According to RPBE//rev-vdW-DF2, the reaction Mo(CH2CHCH2)Cp(CO)2* → MoCp(CO)2* + CH2CHCH2* on Mo(321) precovered with 6.6 CO per nm² (surface cell area 1.67 nm²) (remark: the barrier may be far too high, as the path may not begin at the reactant's lowest pose; any barrier to entering the layer is left out; the saddle is mainly another motion than the bond's breaking) has an energy of the transition state relative to the gas-phase reactant of -0.02 eV.
At the optB88-vdW//rev-vdW-DF2 level, the reaction (CH3)2NNH2* → N(CH3)2* + NH2* on Ru(0001) precovered with 2.9 tmm per nm² (1.02 nm² cell, tmm: trimethylenemethane) (remark: the same calculation in rev-vdW-DF2 missed its lab check on clean surfaces' barriers; any barrier to entering the layer is left out) shows an energy of the transition state relative to the gas-phase reactant of -0.06 eV.
According to r²SCAN+rVV10//rev-vdW-DF2, the reaction Rh(EtCp)(cod)* → Rh(cod)* + (EtCp)* on Rh(211) precovered with 7.9 NH per nm² (1.78 nm² cell, cod: 1,5-cyclooctadiene) (remark: the same calculation in rev-vdW-DF2 missed its lab check on clean surfaces' barriers; any barrier to entering the layer is left out; only an estimate, as no saddle converged; the slab's lower magnetic state isn't used) has an energy of the transition state relative to the gas-phase reactant of -0.40 eV.